DFT results

rev-vdW-DF2 run on CH3CH2O* → CH3CHO* + H* on Ru(0001) (remark: this method missed its lab check) finished: activation energy from the adsorbed reactant = 0.74 eV
r²SCAN+rVV10//rev-vdW-DF2 run on reaction cyclo[CH(SiH3)CHCHCHCH]* → (Cp)* + SiH3* on Si-terminated TaSi2(10-12) (remark: the same calculation in rev-vdW-DF2 missed its lab check; an adsorbed state has a lower form, perhaps behind a barrier) finished: activation energy from the adsorbed reactant = 0.31 eV
r²SCAN+rVV10//rev-vdW-DF2 run on the reaction Ir(EtCp)(CO)2* → Ir(CO)2* + (EtCp)* on Ir(111) (remark: the same calculation in rev-vdW-DF2 missed its lab check) finished: activation energy from the adsorbed reactant = 0.41 eV, saddle-point energy with respect to the gaseous reactant = -3.81 eV
r²SCAN+rVV10//rev-vdW-DF2 run on decomposition of adsorbed AlH(hfac) to adsorbed AlH and adsorbed hfac on Rh(111), hfac: hexafluoroacetylacetonate (remark: the same calculation in rev-vdW-DF2 missed its lab check; only an estimate, as no saddle converged; the slab's lower magnetic state isn't used) finished: activation energy from the adsorbed reactant = 1.85 eV
r²SCAN+rVV10//rev-vdW-DF2 run on *AlH2(CH3) → *AlH(CH3) + *H on the Al/Ir-terminated IrAl(110) facet (remark: the same calculation in rev-vdW-DF2 missed its lab check; a bond is so stretched that an adsorbate may be little more than its pieces) finished: activation energy from the adsorbed reactant = 0.14 eV
rev-vdW-DF2 run on splitting of surface-bound CH3CH2CH3 into surface-bound CH3CH2CH2 and one hydrogen adatom on the nickel/silicon-terminated (010) face of NiSi (b the shortest axis, c the longest) (remark: this method missed its lab check) finished: activation energy from the adsorbed reactant = 1.26 eV, saddle-point energy with respect to the gaseous reactant = 0.94 eV
rev-vdW-DF2 run on CH3NHCH* → CH3NHC* + H* on Ni(111) (remark: this method missed its lab check) finished: activation energy from the adsorbed reactant = 0.16 eV
rev-vdW-DF2 run on reaction SiCl* → Cl* + Si* on Si-terminated C49-TiSi2(021) (axes a < c < b) (remark: this method missed its lab check) finished: activation energy from the adsorbed reactant = 0.71 eV
r²SCAN+rVV10//rev-vdW-DF2 run on SiI3N(C(CH3)(NCH(CH3)2))(CH(CH3)2)* → iPr-amd* + SiI3* on the Si-terminated NiSi2(111) surface, iPr-amd: N,N'-diisopropylacetamidinate (remark: the same calculation in rev-vdW-DF2 missed its lab check; a lower, chelated state may have been missed) finished: activation energy from the adsorbed reactant = 1.77 eV
rev-vdW-DF2 run on ligand dissociation on N/Ti-terminated TiN(100) (*Ti(cyclo[CCHCHCHCHCH])(C6H6) → *Ti(C6H6) + *cyclo[CCHCHCHCHCH]) (remark: this method missed its lab check) finished: activation energy from the adsorbed reactant = 1.35 eV
RPBE//rev-vdW-DF2 run on the reaction N(CH3)3* → CH3N(CH2)CH3* + H* on Al/Rh-terminated RhAl(110) finished: activation energy from the adsorbed reactant = 0.99 eV, saddle-point energy with respect to the gaseous reactant = 0.87 eV
rev-vdW-DF2 run on the reaction BC* → B* + C* on Al/Ni-terminated NiAl(110) (remark: this method missed its lab check; the saddle has no imaginary mode on a rigid slab) finished: activation energy from the adsorbed reactant = 1.26 eV
optB88-vdW//rev-vdW-DF2 run on the reaction Mo(NH3)Br4* → Mo(NH3)Br3* + Br* on Mo/N-terminated β-Mo2N(001) (remark: the same calculation in rev-vdW-DF2 missed its lab check; further bonds break past the saddle) finished: activation energy from the adsorbed reactant = 0.13 eV
RPBE//rev-vdW-DF2 run on the reaction SiI3OH* → SiI2OH* + I* on Si-terminated tetragonal MoSi2(112) (remark: the reactant is unbound in this method, so this means little) finished: activation energy from the adsorbed reactant = 0.30 eV
r²SCAN+rVV10//rev-vdW-DF2 run on the reaction CH2CH(CH2)O* → CH2CHCH2* + O* on Mo(321) (remark: the same calculation in rev-vdW-DF2 missed its lab check) finished: activation energy from the adsorbed reactant = 0.23 eV
RPBE//rev-vdW-DF2 run on *CH3 → *CH2 + *H on the Co/Si-terminated CoSi(100) facet finished: activation energy from the adsorbed reactant = 0.57 eV